DFT results

Q: What does r2SCAN+rVV10 give for a Cl atom (in Cl2Si; bonded to Si; accepting 2 H bonds from N; one of 2 alike) of the adsorbed product of the step N-H* + N-SiCl3* → (N)2SiCl2* + HCl (earlier: SiCl4 binds at N-H and loses Cl as HCl) on β-Si3N4 (0001) facet functionalized with NH2 at 6.0/nm² and NH at 6.0/nm² (areal coverage of 0.67 per square nanometer) (remark: the product may have lower forms)?
A: The d(Cl–Si) is 2.08 angstrom, the smallest hydrogen–acceptor separation in hydrogen bonds donated to this atom by nitrogen is 2.48 angstrom and the vertical offset Δz from the highest non-H atom of the pre-adsorption surface is 0.9 angstrom.

Task: estimate the r2SCAN+rVV10 result for a Cl atom (in ClH2Si; bonded to Si, and to Ti of the surface) of reacted SiH2Cl2 (split into ClH2Si (on Ti) and Cl (on Ti)) on bare TiN(100) (coverage 0.86 per nm²) (remark: other products may be lower).
Answer: d(Cl–Si) 2.25 angstrom, adsorbate–substrate bond distance d(Cl–Ti) 2.60 angstrom and vertical offset Δz from the highest non-H atom of the pre-adsorption surface 2.5 angstrom

Task: estimate the r2SCAN+rVV10 result for a Cl atom (in Cl3Si; bonded to Si; one of 3 alike) of reacted SiCl4 (split into Cl3Si (on Si) and Cl (on Si)) on pristine p(2×2)-reconstructed Si(100) with buckled dimers (areal coverage of 0.85 per square nanometer) (remark: other products may be lower).
Answer: d(Cl–Si) 2.04 angstrom and vertical offset Δz from the highest non-H atom of the pre-adsorption surface 2.8 angstrom

Q: What does r2SCAN+rVV10 give for a Cl atom (bonded to Si, and to Ir of the surface) of intact adsorbed SiCl4 on O-covered Ir(111) (0.25 ML, fcc sites, 2×2) (areal coverage of 0.98 per square nanometer) (remark: at best metastable, as a reacted form is lower)?
A: The d(Cl–Si) is 2.07 angstrom, the adsorbate–substrate bond distance d(Cl–Ir) is 2.70 angstrom and the vertical offset Δz from the highest non-H atom of the pre-adsorption surface is 1.5 angstrom.

Q: What does r2SCAN+rVV10 give for a Cl atom (bonded to Si of the surface) of reacted HfCl4 (split into Cl3Hf (on O) and Cl (on Si)) on dried a-SiO2 slab with a free OH coverage of 1.4 nm⁻² and strained Si exposed at the surface (areal coverage of 0.69 per square nanometer) (remark: one small patch, and a learned potential made the glass; the surface is metastable, as it has a lower form; other products may be lower)?
A: The adsorbate–substrate bond distance d(Cl–Si) is 2.03 angstrom and the vertical offset Δz from the highest non-H atom of the pre-adsorption surface is 0.3 angstrom.

Task: estimate the r2SCAN+rVV10 result for a Cl atom (bonded to Si; one of 2 alike) of intact adsorbed SiHCl3 on bare amorphous InGaZnO4 (coverage 0.86 per nm²) (remark: one small patch, and a learned potential made the glass; partly dissociated, with a bond stretched by over 18%; at best metastable, as a reacted form is lower).
Answer: d(Cl–Si) 2.02 angstrom and vertical offset Δz from the highest non-H atom of the pre-adsorption surface 1.3 angstrom

Q: What does r2SCAN+rVV10 give for a Cl atom (bonded to Si; one of 4 alike) of intact adsorbed Si2Cl6 on pristine Ru(0001) (areal coverage of 0.99 per square nanometer) (remark: at best metastable, as a reacted form is lower)?
A: The d(Cl–Si) is 2.03 angstrom and the vertical offset Δz from the highest non-H atom of the pre-adsorption surface is 5.5 angstrom.

Task: estimate the r2SCAN+rVV10 result for a Cl atom (in Cl5Si2; bonded to Si; one of 5 alike) of reacted Si2Cl6 (split into Cl5Si2 (on O) and Cl (with no bond to the surface)) on amorphous HfO2 with 6.7 OH groups/nm² (areal coverage of 0.84 per square nanometer) (remark: one small patch, and a learned potential made the glass; other products may be lower).
Answer: d(Cl–Si) 2.04 angstrom and vertical offset Δz from the highest non-H atom of the pre-adsorption surface 2.4 angstrom

Q: What does r2SCAN+rVV10 give for a Cl atom (bonded to Si, and to Ru of the surface; one of 2 alike) of intact adsorbed SiMeCl3 on bare, unpassivated (110) RuAl (areal coverage of 1.00 per square nanometer) (remark: at best metastable, as a reacted form is lower)?
A: The d(Cl–Si) is 2.07 angstrom, the adsorbate–substrate bond distance d(Cl–Ru) is 2.61 angstrom and the vertical offset Δz from the highest non-H atom of the pre-adsorption surface is 2.7 angstrom.

Q: What does r2SCAN+rVV10 give for a Cl atom (bonded to Si; one of 3 alike) of gaseous trichloro(propyl)silane (Si(nPr)Cl3) (one molecule in free space)?
A: The d(Cl–Si) is 2.04 angstrom.